| Compound | Symmetry | Functional | Ionisation energy of the most stable surface (DD-RSH-CAM) [eV] | Depth of the DD-RSH-CAM conduction band minimum below the vacuum level [eV] |
|---|---|---|---|---|
| Be₃Te₂Se (100) surface | Cmc2₁ | DD-RSH-CAM, with the vacuum from r2SCAN | 5.93 | 2.45 |